Calculated properties

With r²SCAN+rVV10, we obtain for Cu<sub>3</sub>NbS<sub>4</sub>(100) covered by TiGa<sub>3</sub>(001) a shortest interfacial contact distance of 2.43 Å.
Calculations on BeO<sub>2</sub>H<sub>2</sub>(101) covered by CuTe(001) with r²SCAN+rVV10 yield a shortest interfacial contact distance of 2.76 Å and an interfacial dipole shift of 0.0719 eV.
With r²SCAN+rVV10 with HSE06 band edges, we obtain for the hexagonal GaN(11-20)/ZnSe(110) heterointerface a VBO (GaN − ZnSe) of -0.812 eV and a CBO (GaN − ZnSe) of 0.0455 eV.
Calculations on the cubic LaAlO<sub>3</sub>(100)/CaMoO<sub>4</sub>(001) heterointerface with r²SCAN+rVV10 with HSE06 band edges yield a VBO (LaAlO<sub>3</sub> − CaMoO<sub>4</sub>) of 1.88 eV and a CBO (LaAlO<sub>3</sub> − CaMoO<sub>4</sub>) of 1.93 eV.